Computed values

Formula  Symmetry  Case  Theory  Remark  Mean density of states in a window of roughly ±0.2 eV centred on E_F [states/eV per atom]
IrRhSi2  P21/m  -0.5% biaxial strain in the (010) plane  r2SCAN  doubtful: the average over energy may be far from the value at the Fermi level itself, and can even change the other way  0.334